DFT results

compound, space group, system, theory, result, lab value
FeGa2O4, I41/amd, -, r2SCAN+U, shear modulus 70 GPa; Young's modulus 188 GPa, -
Cs2Mg2SiSe, Pmma, -, HSE, calculated least direct gap 1.20 eV; calculated band gap with spin-orbit coupling 1.05 eV, -
KZn4P3, Cmcm, -, r²SCAN, formation energy -0.42 eV per atom, -
β-sulfuric anhydride, -, "ion: H, by: interstitial, directions: 3", a learned potential (on structures that it relaxed and DFT didn't), "migration barrier for interstitial H in all three directions, by a learned potential 0.77 eV", -
Zr3Al, I4/mmm, -, r²SCAN, calculated band gap 0.00 eV, "Zr3Al (Pm-3m): band gap 0 eV (a metal, no gap)"
KInMo3O8, P63mc, -, r²SCAN, shear modulus 31 GPa; Young's modulus 78 GPa, -
Ta3Nb2S2, I4/mmm, -, r²SCAN, bulk modulus 94 GPa, -
LiAgZn4Al2O8, Pc, -, HSE, calculated band gap 2.98 eV, -